Calculated properties

Compound & Space group & Functional & Formation energy [eV/atom] & expt. \\
\hline
D03 trimanganese silicide & - & r2SCAN & -0.20 & formation enthalpy -103 kJ/mol, or -0.268 eV/atom (298 K) \\
GdZrO4 & P1 & r2SCAN & -3.35 & - \\
ZrMo$_3$N & P4/mmm & r2SCAN & -0.60 & - \\
TaRu3B & Pm-3m & r2SCAN & -0.34 & - \\
AgCuCdGeSe4 & I-4 & r2SCAN+rVV10 & -0.37 & - \\
Fe$_2$Ni$_2$Ir & P2$_1$/m & r2SCAN & -0.09 & - \\
Mn(BF$_4$)$_2$ (manganese(II) tetrafluoroborate) & Pnma & r2SCAN+U & -3.07 & - \\
triclinic Ba2CuTaTe5 & P-1 & r2SCAN & -1.05 & - \\
Mg$_2$Hf$_3$Ta$_2$N$_8$H$_2$ & R$\bar{3}$m & r2SCAN & -1.40 & - \\
KNi$_3$TeO$_8$ & R$\bar{3}$ & r2SCAN+U & -1.18 & - \\
Ca3LaGaSb4 & P-43n & r2SCAN & -1.10 & - \\
Rb$_2$CrSe$_2$ & Immm & r2SCAN+rVV10 & -1.10 & - \\
GeSiN$_2$S & Pca2$_1$ & r2SCAN+rVV10 & -0.66 & - \\
Ca$_7$B$_2$ & R$\bar{3}$ & r2SCAN & 0.15 & - \\
Mg$_2$HfV & P4/nmm & r2SCAN & 0.01 & - \\
PtIrBr$_7$ & P$\bar{1}$ & r2SCAN+rVV10 & -0.35 & - \\